antiferroelectric lead zirconium oxide, Cl_{O}, Wyckoff 4f, x = 0, y = 0.5, z = 0.27 by DFT-HSE06 => E(+/-) - E_VBM 3.73 eV, E_CBM - E(+/-) 0.16 eV